Computed values

Fe2O3 (space group R-3c), neutral H interstitial, 40-atom cell | PBE | maximum host-atom displacement 0.195 Å
C2Ge2Mg2SSe (space group Fmm2, no. 42) | r²SCAN | average volume per atom 17.4 Å^3/atom
TaNbRu2 (space group P4/mmm) | PBE | average DOS within approximately ±0.2 eV of the Fermi level 0.876 states/eV per atom
C3HfNbTa (space group I4mm, no. 107) | r2SCAN+D3(BJ)-ATM | computed bandgap energy 0.00 eV
AlCu, (100) film, about 11 Å thick | WC (remark: doubtful) | average DOS within approximately ±0.2 eV of the Fermi level 0.359 states/eV per atom
FeB-type HfSi (100), 10.3 Å film | PBE | surface energy σ 2.43 J m⁻²
CuPtZr2 (110) (space group P4/mmm, no. 123), 7.0 Å film | EAM (force field) | surface energy σ 1.83 J m⁻²
Si7Sn (space group P-4m2, no. 115), neutral V_Si center (site 3 of 4), 32-atom cell | PBEsol | computed energy of the lowest unoccupied state relative to the highest occupied state 0.000 eV
Heusler GaLiPd2 (110), 8.4 Å film | LDA (remark: doubtful: it includes the strain energy of another functional's geometry) | surface energy σ 1.49 J m⁻²
CCaFKO3 (space group P-6m2, no. 187) | HSE06@PBE | computed min. direct gap 6.092 eV
AlLaO6Y2 (space group R3, no. 146), N_O center (next to 1 Al, 1 La and 2 Y), 16.7% N | PBEsol | net μ_spin per cell 1 Bohr magnetons | max. atomic spin moment ms 0.479 Bohr magnetons
Sb4SeTe5 (space group Cm, no. 8) | PBEsol | shortest interatomic distance 2.783 Å